DFT results

Formula	Space group	Theory	net magnetization [μ_B/atom]
orthorhombic Yb3Pd4Ge4	Immm	r²SCAN	0.06
MgPuS2	P-3m1	r²SCAN	0.50
hexagonal Ti5W	P-62m	r²SCAN	0.16
orthorhombic VWPt2	Cmmm	r²SCAN	0.00
cubic Cs2PaI6	Fm-3m	r2SCAN+rVV10	0.00
monoclinic NaTi2Cl6	C2/m	r2SCAN+U	0.33
cubic Co3Ge	Pm-3m	r²SCAN	1.20
hexagonal CeHg4Pb	P6/mmm	r²SCAN	0.20